[r2SCAN+rVV10] Ti4NbAl5 (space group Cm, monoclinic), Si substitutional on Al (next to 6 Al, 2 Nb and 4 Ti), substituted fraction x = 1/15 (remark: doubtful: it includes the strain energy of another functional's geometry): ΔE_sub = 0.03 eV
[LDA] Y4HfZrAs5P (space group Cm) (remark: doubtful: it includes the strain energy of another functional's geometry): E_form = -1.51 eV/atom
[PET-MAD-S 1.6+D3(BJ) (machine-learned potential)] InSiS3 (space group P-31m, trigonal): V/N = 21.6 Å³/atom
[MGGAC] Cd2Zn2SeTe3 (space group P-4m2): calculated largest energy gap near the Fermi level = 2.088 eV, calculated occupied-unoccupied gap = 2.088 eV
[r2SCAN+rVV10] TaV2Mn3 (space group P4/mmm, tetragonal), neutral B interstitial defect, supercell size: 24 atoms, reference: pure elements: ΔE_f = 1.84 eV
[r2SCAN+rVV10] Ca2MnI6, neutral Mn-on-Ca antisite defect in a sheet, 36-atom host supercell: calculated largest energy gap near the Fermi level = 2.840 eV, calculated occupied-unoccupied gap = 2.840 eV
[r2SCAN] PdTe2 (space group P-3m1, trigonal), Ga substitutional on Pd, substituted fraction x = 1/9: electronic density of states near the Fermi level (within about 0.4 eV) = 0.450 states/eV per atom
[MACE-MPA-0+D3(BJ) (machine-learned potential)] Cs3KS2 (space group P-4m2), Se substituting for S, 1 in 8: ΔE_sub = 0.02 eV